DFT results

Task: estimate the HSE result for MgZnCdSe2Te (space group P1) (remark: doubtful: it includes the strain energy of another functional's geometry).
Answer: mixing energy relative to MgZn2Se2Te and MgCd2Se2Te in the Cm structure 2.048 meV/atom